Calculated properties

Cs2BeSe2 (space group Cmmm)
functional: DFT-HSE06
calculated energy gap: 3.67 eV